First-principles data

With DFT-r2SCAN, we obtain for Co1 Pd2 Te2 [No. 5] an average volume per atom of 21 Å³/atom. Calculations on CoInGaO4 [R3m] with r2SCAN+U yield a maximum local magnetic moment of 2.50 μ_B, a magnetisation μ_0M of 0.00 T and an energy of the lowest non-ferromagnetic order relative to the ferromagnetic state of -38 meV per magnetic atom. With r2SCAN+rVV10, we obtain for Cu2MoTe5 [P1] an average volume per atom of 27 Å³/atom. With DFT-r2SCAN, we obtain for corundum-type Mg4Nb2O9 a mass per unit volume of 4.39 g/cc and a cohesive energy E_c of 6.02 eV/atom. With DFT-r2SCAN, we obtain for Ag1 Ca1 F5 Sr1 [No. 129] an average volume per atom of 14 Å³/atom. Calculations on the (101) surface of MnRhB [Pnma] with DFT-r2SCAN yield a surface energy of 1.9 J/m^2. With DFT-r2SCAN, we obtain for Hf3 In1 N5 [No. 194] an average volume per atom of 18 Å³/atom. With r2SCAN+U+rVV10, we obtain for Ni2 O5 Pd1 Sn1 [No. 15] an enthalpy of formation of -1.3 eV/atom. Calculations on the (210) surface of full-Heusler Fe2TiGe [Fm-3m] (no spin) with DFT-r2SCAN yield a surface energy of 3.0 J/m^2. With r2SCAN+U, we obtain for Mn1 O5 Si2 [No. 15] a total magnetic moment per atom of 0.0 μB per atom. With DFT-r2SCAN, we obtain for Ge2 Nb1 Ti3 [No. 189] a mass per unit volume of 6.36 g/cc, a signed distance to the hull of all other phases (positive above) of 74 meV/atom, a cohesive energy E_c of 5.29 eV/atom and a density of states at the Fermi level of 0.40 per eV per atom. Calculations on S7 Te1 [No. 14] with r2SCAN+rVV10 yield an enthalpy of formation of 0.0 eV/atom.